Compound  Functional  Remark  PKa at 25 °C
dissociation of aqueous [AuCl3(H2O)] into H⁺ and [AuCl3(OH)]⁻  LC-ωPBE-D3(BJ)/SMD//B3LYP-D4 with no outer waters and a literature proton hydration energy  the same calculation in ωB97M-V/SMD missed its lab check; the method's mean absolute error on like measurements is 4.1 log units  -1.7